DFT results

Task: estimate the r²SCAN result for Ba₂AcBiO₆ [P2₁/c, monoclinic].
Answer: crystallographic density Dx 7.58 g cm⁻³, E_hull (compound itself excluded from the hull) -44 meV per atom and atomisation energy per atom 5.25 eV/atom